## Ti2RuRh (Fm-3m, #225)
SCAN results
density of states within about 0.2 eV of the Fermi energy: 0.878 states/eV per atom
avg. Fermi velocity vF: 3.318 10⁵ m/s

## Hf4CN2 (I-4m2, #119)
GGA-PBEsol results
calculated energy band gap: 0.00 eV

## CsRbHOCl (P1, #1)
HISS results
remark: doubtful
harmonic average of the effective mass of holes over crystal directions: 2.004 m_e

## Ti2Ge2O7 (C2/m, #12), same cell size and shape as Ti2Si2O7
HSE06 results
maximum site-projected spin moment: 0.892 μB